DFT results

| formula | symmetry | case | theory | remark | result | measured |
|---|---|---|---|---|---|---|
| NiAs-type MgSe | P63/mmc | - | r2SCAN+rVV10 | - | lattice thermal conductivity in its best direction at 300 K by the Boltzmann equation in r2SCAN 6.79 W/(m K) | - |
| CsInWO4BrCl | C2/m | temperature: 300 | r2SCAN | - | lattice thermal conductivity in its best direction at 300 K by the Boltzmann equation in r2SCAN 0.92 W/(m K); mean lattice thermal conductivity with one isotope of each element at 300 K by the Boltzmann equation in r2SCAN 0.72 W/(m K); share of the heat-carrying phonons' scattering that is by four-phonon collisions at 300 K by the Boltzmann equation in r2SCAN 27.7 %; free path beyond which half of the heat is carried at 300 K by the Boltzmann equation in r2SCAN 2.5 nm; lattice thermal conductivity along a at 300 K by the Boltzmann equation in r2SCAN 0.91 W/(m K); lattice thermal conductivity along b at 300 K by the Boltzmann equation in r2SCAN 0.88 W/(m K) | - |
| ordered In0.5Ga0.5S | Pmn21 | temperature: 300 | r2SCAN+rVV10 | - | lattice thermal conductivity in its best direction at 300 K by the Boltzmann equation in r2SCAN 9.12 W/(m K); mean lattice thermal conductivity with one isotope of each element at 300 K by the Boltzmann equation in r2SCAN 6.85 W/(m K); share of the heat-carrying phonons' scattering that is by four-phonon collisions at 300 K by the Boltzmann equation in r2SCAN 5.0 %; free path beyond which half of the heat is carried at 300 K by the Boltzmann equation in r2SCAN 92.8 nm; lattice thermal conductivity along a at 300 K by the Boltzmann equation in r2SCAN 9.12 W/(m K); lattice thermal conductivity along b at 300 K by the Boltzmann equation in r2SCAN 3.42 W/(m K) | - |
| CuBe3AlTe5 | P1 | temperature: 300 | r2SCAN+rVV10 | - | lattice thermal conductivity in its best direction at 300 K by the Boltzmann equation in r2SCAN 18.36 W/(m K); mean lattice thermal conductivity with one isotope of each element at 300 K by the Boltzmann equation in r2SCAN 18.97 W/(m K); share of the heat-carrying phonons' scattering that is by four-phonon collisions at 300 K by the Boltzmann equation in r2SCAN 8.3 %; free path beyond which half of the heat is carried at 300 K by the Boltzmann equation in r2SCAN 209.3 nm; lattice thermal conductivity along a at 300 K by the Boltzmann equation in r2SCAN 18.05 W/(m K); lattice thermal conductivity along b at 300 K by the Boltzmann equation in r2SCAN 18.09 W/(m K) | - |
| BiAs3O6 | P213 | temperature: 300 | r2SCAN | - | lattice thermal conductivity in its best direction at 300 K by the Boltzmann equation in r2SCAN 0.38 W/(m K); mean lattice thermal conductivity with one isotope of each element at 300 K by the Boltzmann equation in r2SCAN 0.38 W/(m K); share of the heat-carrying phonons' scattering that is by four-phonon collisions at 300 K by the Boltzmann equation in r2SCAN 21.9 %; free path beyond which half of the heat is carried at 300 K by the Boltzmann equation in r2SCAN 1.9 nm; lattice thermal conductivity along a at 300 K by the Boltzmann equation in r2SCAN 0.38 W/(m K); lattice thermal conductivity along b at 300 K by the Boltzmann equation in r2SCAN 0.38 W/(m K) | - |
| ScTa3S6 | R32 | temperature: 300 | r2SCAN | - | lattice thermal conductivity in its best direction at 300 K by the Boltzmann equation in r2SCAN 33.93 W/(m K); mean lattice thermal conductivity with one isotope of each element at 300 K by the Boltzmann equation in r2SCAN 26.66 W/(m K); share of the heat-carrying phonons' scattering that is by four-phonon collisions at 300 K by the Boltzmann equation in r2SCAN 3.0 %; free path beyond which half of the heat is carried at 300 K by the Boltzmann equation in r2SCAN 143.6 nm; lattice thermal conductivity along a at 300 K by the Boltzmann equation in r2SCAN 33.93 W/(m K); lattice thermal conductivity along b at 300 K by the Boltzmann equation in r2SCAN 33.93 W/(m K) | - |
| Cs2PdC2 | P-3m1 | temperature: 300 | r2SCAN+rVV10 | - | lattice thermal conductivity in its best direction at 300 K by the Boltzmann equation in r2SCAN 12.58 W/(m K); mean lattice thermal conductivity with one isotope of each element at 300 K by the Boltzmann equation in r2SCAN 5.14 W/(m K); share of the heat-carrying phonons' scattering that is by four-phonon collisions at 300 K by the Boltzmann equation in r2SCAN 19.5 %; free path beyond which half of the heat is carried at 300 K by the Boltzmann equation in r2SCAN 14.7 nm; lattice thermal conductivity along a at 300 K by the Boltzmann equation in r2SCAN 1.24 W/(m K); lattice thermal conductivity along b at 300 K by the Boltzmann equation in r2SCAN 1.24 W/(m K) | - |
| K2CuVSe2S2 | C2/c | temperature: 300 | r2SCAN | - | lattice thermal conductivity in its best direction at 300 K by the Boltzmann equation in r2SCAN 0.94 W/(m K); mean lattice thermal conductivity with one isotope of each element at 300 K by the Boltzmann equation in r2SCAN 0.58 W/(m K); share of the heat-carrying phonons' scattering that is by four-phonon collisions at 300 K by the Boltzmann equation in r2SCAN 21.4 %; free path beyond which half of the heat is carried at 300 K by the Boltzmann equation in r2SCAN 6.8 nm; lattice thermal conductivity along a at 300 K by the Boltzmann equation in r2SCAN 0.94 W/(m K); lattice thermal conductivity along b at 300 K by the Boltzmann equation in r2SCAN 0.34 W/(m K) | - |
| Cs2Zn3SnTe6 | C2/c | temperature: 300 | r2SCAN+rVV10 | - | lattice thermal conductivity in its best direction at 300 K by the Boltzmann equation in r2SCAN 0.59 W/(m K); mean lattice thermal conductivity with one isotope of each element at 300 K by the Boltzmann equation in r2SCAN 0.49 W/(m K); share of the heat-carrying phonons' scattering that is by four-phonon collisions at 300 K by the Boltzmann equation in r2SCAN 20.6 %; free path beyond which half of the heat is carried at 300 K by the Boltzmann equation in r2SCAN 10.9 nm; lattice thermal conductivity along a at 300 K by the Boltzmann equation in r2SCAN 0.59 W/(m K); lattice thermal conductivity along b at 300 K by the Boltzmann equation in r2SCAN 0.57 W/(m K) | - |
| ZnBeSe2 | I-42d | temperature: 300 | r2SCAN+rVV10 | - | lattice thermal conductivity in its best direction at 300 K by the Boltzmann equation in r2SCAN 18.82 W/(m K); mean lattice thermal conductivity with one isotope of each element at 300 K by the Boltzmann equation in r2SCAN 20.02 W/(m K); share of the heat-carrying phonons' scattering that is by four-phonon collisions at 300 K by the Boltzmann equation in r2SCAN 8.1 %; free path beyond which half of the heat is carried at 300 K by the Boltzmann equation in r2SCAN 176.7 nm; lattice thermal conductivity along a at 300 K by the Boltzmann equation in r2SCAN 18.82 W/(m K); lattice thermal conductivity along b at 300 K by the Boltzmann equation in r2SCAN 18.82 W/(m K) | - |
| KAl2GeAs | Pnma | - | r2SCAN+rVV10 | - | lattice thermal conductivity in its best direction at 300 K by the Boltzmann equation in r2SCAN 8.71 W/(m K) | - |
| MgZnNbO2F3 | Pmn21 | temperature: 300 | r2SCAN | - | lattice thermal conductivity in its best direction at 300 K by the Boltzmann equation in r2SCAN 12.65 W/(m K); mean lattice thermal conductivity with one isotope of each element at 300 K by the Boltzmann equation in r2SCAN 7.63 W/(m K); share of the heat-carrying phonons' scattering that is by four-phonon collisions at 300 K by the Boltzmann equation in r2SCAN 10.6 %; free path beyond which half of the heat is carried at 300 K by the Boltzmann equation in r2SCAN 10.8 nm; lattice thermal conductivity along a at 300 K by the Boltzmann equation in r2SCAN 12.65 W/(m K); lattice thermal conductivity along b at 300 K by the Boltzmann equation in r2SCAN 1.93 W/(m K) | - |
| wurtzite beryllia | - | temperature: 300 | r2SCAN | - | lattice thermal conductivity in its best direction at 300 K by the Boltzmann equation in r2SCAN 380.85 W/(m K); mean lattice thermal conductivity with one isotope of each element at 300 K by the Boltzmann equation in r2SCAN 386.71 W/(m K); share of the heat-carrying phonons' scattering that is by four-phonon collisions at 300 K by the Boltzmann equation in r2SCAN 5.1 %; free path beyond which half of the heat is carried at 300 K by the Boltzmann equation in r2SCAN 103.1 nm; lattice thermal conductivity along a at 300 K by the Boltzmann equation in r2SCAN 380.85 W/(m K); lattice thermal conductivity along b at 300 K by the Boltzmann equation in r2SCAN 380.85 W/(m K) | thermal conductivity = 370 W/(m K) (bromellite, in the basal plane) |
| MgCo2O4 | P2/m | - | r2SCAN | - | lattice thermal conductivity in its best direction at 300 K by the Boltzmann equation in r2SCAN 46.86 W/(m K); ratio of the lattice thermal conductivity to the linear expansion at 300 K in r2SCAN 4.31 MW/m | - |
| Zn2AlTaN4 | Pna21 | - | r2SCAN | - | lattice thermal conductivity in its best direction at 300 K by the Boltzmann equation in r2SCAN 40.43 W/(m K) | - |
| trirutile magnesium bismuthate | - | - | r2SCAN | - | lattice thermal conductivity in its best direction at 300 K by the Boltzmann equation in r2SCAN 13.79 W/(m K) | - |
| CaPt3O6 | Cmmm | temperature: 300 | r2SCAN | - | lattice thermal conductivity in its best direction at 300 K by the Boltzmann equation in r2SCAN 50.28 W/(m K); mean lattice thermal conductivity with one isotope of each element at 300 K by the Boltzmann equation in r2SCAN 43.22 W/(m K); share of the heat-carrying phonons' scattering that is by four-phonon collisions at 300 K by the Boltzmann equation in r2SCAN 5.0 %; free path beyond which half of the heat is carried at 300 K by the Boltzmann equation in r2SCAN 165.7 nm; lattice thermal conductivity along a at 300 K by the Boltzmann equation in r2SCAN 42.21 W/(m K); lattice thermal conductivity along b at 300 K by the Boltzmann equation in r2SCAN 35.40 W/(m K) | - |
| ordered K0.75Li0.25Si | Pnma | temperature: 300 | r2SCAN | - | lattice thermal conductivity in its best direction at 300 K by the Boltzmann equation in r2SCAN 0.59 W/(m K); mean lattice thermal conductivity with one isotope of each element at 300 K by the Boltzmann equation in r2SCAN 0.57 W/(m K); share of the heat-carrying phonons' scattering that is by four-phonon collisions at 300 K by the Boltzmann equation in r2SCAN 11.0 %; free path beyond which half of the heat is carried at 300 K by the Boltzmann equation in r2SCAN 8.0 nm; lattice thermal conductivity along a at 300 K by the Boltzmann equation in r2SCAN 0.59 W/(m K); lattice thermal conductivity along b at 300 K by the Boltzmann equation in r2SCAN 0.58 W/(m K) | - |
| CsRbCdSnTe4 | I222 | - | r2SCAN+rVV10 | - | lattice thermal conductivity in its best direction at 300 K by the Boltzmann equation in r2SCAN 1.22 W/(m K) | - |
| ordered Hf0.25Zr0.75O2 | I-42m | - | r2SCAN | - | lattice thermal conductivity in its best direction at 300 K by the Boltzmann equation in r2SCAN 3.79 W/(m K) | - |
| La3Cu3BiSb3 | C2 | - | r2SCAN | - | lattice thermal conductivity in its best direction at 300 K by the Boltzmann equation in r2SCAN 2.25 W/(m K) | - |
| ZnCN2 (zinc cyanamide) | R-3m | temperature: 300 | r2SCAN | - | lattice thermal conductivity in its best direction at 300 K by the Boltzmann equation in r2SCAN 7.45 W/(m K); mean lattice thermal conductivity with one isotope of each element at 300 K by the Boltzmann equation in r2SCAN 5.08 W/(m K); share of the heat-carrying phonons' scattering that is by four-phonon collisions at 300 K by the Boltzmann equation in r2SCAN 18.1 %; free path beyond which half of the heat is carried at 300 K by the Boltzmann equation in r2SCAN 13.2 nm; lattice thermal conductivity along a at 300 K by the Boltzmann equation in r2SCAN 3.85 W/(m K); lattice thermal conductivity along b at 300 K by the Boltzmann equation in r2SCAN 3.85 W/(m K) | - |
| TlCuHfS3 | Pnma | - | r2SCAN | - | lattice thermal conductivity in its best direction at 300 K by the Boltzmann equation in r2SCAN 1.78 W/(m K) | - |
| SmYbHf2Si8C3N11 | P1 | - | r2SCAN | - | lattice thermal conductivity in its best direction at 300 K by the Boltzmann equation in r2SCAN 2.05 W/(m K) | - |
| Zn4Be3Si3O13 | P-43n | temperature: 300 | r2SCAN | - | lattice thermal conductivity in its best direction at 300 K by the Boltzmann equation in r2SCAN 18.77 W/(m K); mean lattice thermal conductivity with one isotope of each element at 300 K by the Boltzmann equation in r2SCAN 19.10 W/(m K); share of the heat-carrying phonons' scattering that is by four-phonon collisions at 300 K by the Boltzmann equation in r2SCAN 5.0 %; free path beyond which half of the heat is carried at 300 K by the Boltzmann equation in r2SCAN 210.2 nm; lattice thermal conductivity along a at 300 K by the Boltzmann equation in r2SCAN 18.77 W/(m K); lattice thermal conductivity along b at 300 K by the Boltzmann equation in r2SCAN 18.77 W/(m K) | - |
| ordered ZnSe0.5S0.5 | R3m | temperature: 300 | r2SCAN+rVV10 | - | lattice thermal conductivity in its best direction at 300 K by the Boltzmann equation in r2SCAN 18.07 W/(m K); mean lattice thermal conductivity with one isotope of each element at 300 K by the Boltzmann equation in r2SCAN 18.75 W/(m K); share of the heat-carrying phonons' scattering that is by four-phonon collisions at 300 K by the Boltzmann equation in r2SCAN 14.6 %; free path beyond which half of the heat is carried at 300 K by the Boltzmann equation in r2SCAN 276.8 nm; lattice thermal conductivity along a at 300 K by the Boltzmann equation in r2SCAN 18.07 W/(m K); lattice thermal conductivity along b at 300 K by the Boltzmann equation in r2SCAN 18.07 W/(m K) | - |
| MgBeTe2 | I-42d | temperature: 300 | r2SCAN+rVV10 | - | lattice thermal conductivity in its best direction at 300 K by the Boltzmann equation in r2SCAN 15.99 W/(m K); mean lattice thermal conductivity with one isotope of each element at 300 K by the Boltzmann equation in r2SCAN 17.46 W/(m K); share of the heat-carrying phonons' scattering that is by four-phonon collisions at 300 K by the Boltzmann equation in r2SCAN 13.6 %; free path beyond which half of the heat is carried at 300 K by the Boltzmann equation in r2SCAN 93.9 nm; lattice thermal conductivity along a at 300 K by the Boltzmann equation in r2SCAN 15.99 W/(m K); lattice thermal conductivity along b at 300 K by the Boltzmann equation in r2SCAN 15.99 W/(m K) | - |
| PdPo7O16 | P1 | - | r2SCAN | - | lattice thermal conductivity in its best direction at 300 K by the Boltzmann equation in r2SCAN 1.93 W/(m K) | - |
| MgBeO2 | I-42d | temperature: 300 | r2SCAN | - | lattice thermal conductivity in its best direction at 300 K by the Boltzmann equation in r2SCAN 34.54 W/(m K); mean lattice thermal conductivity with one isotope of each element at 300 K by the Boltzmann equation in r2SCAN 34.16 W/(m K); share of the heat-carrying phonons' scattering that is by four-phonon collisions at 300 K by the Boltzmann equation in r2SCAN 3.0 %; free path beyond which half of the heat is carried at 300 K by the Boltzmann equation in r2SCAN 50.3 nm; lattice thermal conductivity along a at 300 K by the Boltzmann equation in r2SCAN 34.54 W/(m K); lattice thermal conductivity along b at 300 K by the Boltzmann equation in r2SCAN 34.54 W/(m K) | - |
| Be3CoS4 | P-43m | temperature: 300 | r2SCAN | without scattering by spins | lattice thermal conductivity in its best direction at 300 K by the Boltzmann equation in r2SCAN 54.06 W/(m K); mean lattice thermal conductivity with one isotope of each element at 300 K by the Boltzmann equation in r2SCAN 55.25 W/(m K); lattice thermal conductivity along a at 300 K by the Boltzmann equation in r2SCAN 54.06 W/(m K); lattice thermal conductivity along b at 300 K by the Boltzmann equation in r2SCAN 54.06 W/(m K); lattice thermal conductivity along c at 300 K by the Boltzmann equation in r2SCAN 54.06 W/(m K) | - |
| HgTe6 | C2 | temperature: 300 | r2SCAN+rVV10 | - | lattice thermal conductivity in its best direction at 300 K by the Boltzmann equation in r2SCAN 1.01 W/(m K); mean lattice thermal conductivity with one isotope of each element at 300 K by the Boltzmann equation in r2SCAN 0.78 W/(m K); share of the heat-carrying phonons' scattering that is by four-phonon collisions at 300 K by the Boltzmann equation in r2SCAN 15.7 %; free path beyond which half of the heat is carried at 300 K by the Boltzmann equation in r2SCAN 21.8 nm; lattice thermal conductivity along a at 300 K by the Boltzmann equation in r2SCAN 0.60 W/(m K); lattice thermal conductivity along b at 300 K by the Boltzmann equation in r2SCAN 0.73 W/(m K) | - |
| IrP2 (iridium diphosphide) | P21/c | temperature: 300 | r2SCAN | - | lattice thermal conductivity in its best direction at 300 K by the Boltzmann equation in r2SCAN 53.69 W/(m K); mean lattice thermal conductivity with one isotope of each element at 300 K by the Boltzmann equation in r2SCAN 51.57 W/(m K); share of the heat-carrying phonons' scattering that is by four-phonon collisions in r2SCAN at 300 K 1 %; free path beyond which half of the heat is carried at 300 K by the Boltzmann equation in r2SCAN 287.4 nm; lattice thermal conductivity along a at 300 K by the Boltzmann equation in r2SCAN 46.25 W/(m K); lattice thermal conductivity along b at 300 K by the Boltzmann equation in r2SCAN 53.64 W/(m K) | - |